DFT (PBE) run on AuZrN2 in P63/mmc finished: ΔE_f = -0.4 eV per atom